First-principles data

tetragonal Co3PtNi2 (001) surface (I41/amd), 21.0 Å film by GGA-PBEsol → total magnetic moment per atom 1.18 μ_B/atom
orthorhombic LaPtGa2 (001) surface (Cmcm), 8.6 Å film by r²SCAN → WF 3.87 eV
orthorhombic Ca5Zn3 (Fmmm), Ga_Zn center (site 2 of 3), 1 in 12 by r2SCAN+SOC (remark: doubtful: it includes the strain energy of another functional's geometry) → substitution energy E_sub -0.53 eV
Sb6Se2Te7 (Cm), sheet, 2 layers by HSE06+D3 → calculated min. direct gap 0.745 eV
hexagonal Zr3CoAl3Sn2 (10-10) surface (P-62m), 12.1 Å film by PBEsol+DMFT → largest local d moment surviving at long times in the paramagnet 0.236 μB, largest instantaneous d-shell moment m_inst 1.410 μB, mass enhancement m*/m 1.133
rhombohedral Ca2BiI (R-3m) by r²SCAN → calculated largest energy gap near the Fermi level 1.397 eV, calculated energy separation between the highest filled and lowest empty states 1.397 eV
rhombohedral Ag4Mn3Te8 (R-3m), Cr_Mn center, 1 in 6 by HSE → total spin moment per cell 21.42 μB, highest spin magnetic moment among all atomic sites 4.364 μB
orthorhombic ordered W0.25Mo0.75Se2 (Imm2) by DD-r2SCANH → calculated largest energy gap near the Fermi level 1.375 eV, calculated energy separation between the highest filled and lowest empty states 1.375 eV
hexagonal Sr6RhGa2 (P-62m) by GGA-PBEsol → DOS within ~0.2 eV of EF 0.663 states/eV per atom, GH 12.51 GPa, VRH Young's modulus 32.54 GPa, elastic constant C11 38.11 GPa, elastic constant C12 18.14 GPa, elastic constant C13 22.67 GPa
rhombohedral AlBN2 (11-20) surface (R3m), 5.7 Å film by sX-LDA → calculated min. direct gap 3.703 eV
tetragonal RbNaSe (100) surface (P4/nmm), 7.2 Å film by r²SCAN → VBM depth below vacuum 3.91 eV
tetragonal Zr4AlAs (P4/mcc), V_Zr^0 center, 24-atom cell by LDA → DOS within ~0.4 eV of EF 0.883 states/eV per atom